* wurtzite beryllium oxide: DFT-r2SCAN strongest Raman line above 50 cm⁻¹ 695 cm⁻¹, scattering efficiency of the strongest Raman line above 50 cm⁻¹ 5.6 10⁻⁹ per cm and steradian, scattering efficiency of all the Raman lines above 50 cm⁻¹, longitudinal ones aside 13.4 10⁻⁹ per cm and steradian, share of the strongest Raman line in the spectrum's area 42 %, highest vibration at Γ, without the longitudinal shift 897 cm⁻¹ [measured: highest zone-centre phonon 1097 cm⁻¹ (bromellite, Raman)]
* LaAl2 (lanthanum dialuminide) (P6/mmm, no. 191): DFT-r2SCAN strongest Raman line above 50 cm⁻¹ 382 cm⁻¹, highest vibration at Γ, without the longitudinal shift 382 cm⁻¹